First-principles data

With r2SCAN meta-GGA, we obtain for the (100) surface of ZrCu5 [F-43m] a surface energy γ of 1.8 J/m².

Calculations on the (20-21) surface of La8Rh7 [P-3m1] with r2SCAN meta-GGA yield a surface energy γ of 1.0 J/m².

Calculations on ordered Ta₀.₇₅Nb₀.₂₅N (112̄0) [P6̄m2] with r2SCAN meta-GGA yield a surface energy γ of 3.2 J/m².

With r2SCAN+rVV10, we obtain for Be₂GeTe₄ (103) [I4̄2m] a surface energy γ of 0.5 J/m².

With r2SCAN+U, we obtain for MgMnHfO₄ (103) [P4₁22] (remark: may be polar) a surface energy γ of 1.6 J/m².

With r2SCAN+rVV10, we obtain for FeTaSb₇(BF₄)₇F₃₆ (001) [Pm] a surface energy γ of 0.2 J/m².

Calculations on iron(III) antimonate (310) [I4₁md] with r2SCAN meta-GGA (remark: may be polar) yield a surface energy γ of 1.4 J/m².

Calculations on the (0001) surface of PtTe8 [R-3] with r2SCAN+rVV10 yield a surface energy γ of 0.3 J/m².

With r2SCAN meta-GGA, we obtain for CoBe₄Al (311) [F4̄3m] (spin-unpolarized) (remark: may be polar) a surface energy γ of 2.7 J/m².

With r2SCAN meta-GGA, we obtain for the (11-20) surface of Be6BN4 [R3m] a surface energy γ of 1.8 J/m².

With r2SCAN meta-GGA, we obtain for Sc₂WRe₃ (101̄2) [P6₃/mmc] a surface energy γ of 2.8 J/m².

Calculations on the (11-20) surface of LuCoScSbI2 [R3m] (no spin) with r2SCAN+rVV10 yield a surface energy γ of 0.9 J/m².